monoclinic InGe2 in C2/m, No. 12 / r2SCAN meta-GGA / formation energy 0.36 eV/atom
monoclinic Mg3TaNb2N6 in C2/m, No. 12 / r2SCAN meta-GGA / formation energy -1.24 eV/atom
orthorhombic ScZnGaO4 in Imma, No. 74 / DFT (PBEsol) / formation energy -2.39 eV/atom
hexagonal LaCu2Ag3 in P6/mmm, No. 191 / r2SCAN+rVV10 / formation energy -0.09 eV/atom
cubic Mg2Sc6BO in Fm-3m, No. 225 / HSE06 hybrid DFT / formation energy -0.75 eV/atom
TaRuCoAl in P4mm / MS-B86bl / formation energy -0.51 eV/atom
hexagonal TaPdCu in P-6m2, No. 187 / r2SCAN meta-GGA / formation energy -0.15 eV/atom
Mg3ZnO4 in P4/mmm / HSE06 hybrid DFT (remark: doubtful: it includes the strain energy of another functional's geometry) / formation energy -2.50 eV/atom
monoclinic Sn2Pb3S2Te3 in Cm, No. 8 / PET-MAD-S 1.6 (machine-learned potential) / formation energy -0.46 eV/atom
tetragonal YTa2Ru3 in P4/mmm, No. 123 / PET-OMAD-S (machine-learned potential) / formation energy -0.41 eV/atom
TiNbRu2 in Cmcm / r2SCAN meta-GGA / formation energy -0.54 eV/atom
tetragonal Al3N2P in I-4m2, No. 119 / HSE06 hybrid DFT / formation energy -0.98 eV/atom